First-principles data

## the reaction Zr(C2H4)CpCl2* → ZrCpCl2* + C2H4* on Al-terminated D023-ZrAl3(110)
rev-vdW-DF2 results
breaking Zr-C bond distance at the TS: 3.28 Å
modulus of the imaginary harmonic frequency of the transition structure on a rigid slab: 60 cm-1
net charge on the adsorbate at the saddle point (Bader partitioning): -1.74 e
zero-point energy correction to the forward activation energy: 0.00 eV